At the rev-vdW-DF2 level, a MoSe$_2$/WSe$_2$/MoSe$_2$ trilayer with AbA BcB CaC stacking (bottom to top) (stacking notation starts at the bottom, capitals mark anions, common in-plane lattice imposed on the layers) (remark: not checked against measurements; sensitive to the choice of valence shells) shows a binding energy per interface between layers of 22.44 meV Å⁻².
At the LDA level, a parallel MgCl$_2$-on-PtS$_2$ bilayer undergoing a sliding-induced stacking transition from AbC AbC to AbC BcA (stacking notation starts at the bottom, capitals mark anions, common in-plane lattice imposed on the layers) (remark: not checked against measurements; the LDA lacks long-range dispersion) shows an interlayer binding energy (AbC AbC stacking) of 7.92 meV Å⁻².